Computed values

| compound | space group | case | method | result |
|---|---|---|---|---|
| wurtzite AlN | P63mc | C on N's site next to C on N's site, charge -1, spin 1/2, about Cs symmetry, nucleus: Al with 1 C at 1.91 Å and 3 N at 1.91 to 1.93 Å, 1.91 Å from the atom with the most spin | DFT-HSE06 | quadrupole coupling eQVzz/h of ²⁷Al -7.81 MHz; field-gradient asymmetry η 0.75; net spin on the atom (in its Voronoi cell) 0.001 electrons; net s spin on the atom (in its PAW sphere) 0.001 electrons; net p spin on the atom (in its PAW sphere) 0.001 electrons; net d spin on the atom (in its PAW sphere) 0.002 electrons |
| alpha-Al<sub>2</sub>O<sub>3</sub> | R-3c | (N<sub>O</sub> + Ga<sub>Al</sub>) complex, charge 0, spin 1/2, about C1 symmetry, nucleus: Al with 5 O at 1.84 to 2.02 Å and 1 N at 2.03 Å, 2.03 Å from the atom with the most spin | DFT-HSE06 | quadrupole coupling eQVzz/h of ²⁷Al -2.79 MHz; field-gradient asymmetry η 0.79; net spin on the atom (in its Voronoi cell) 0.011 electrons; net p spin on the atom (in its PAW sphere) 0.003 electrons; net d spin on the atom (in its PAW sphere) 0.003 electrons |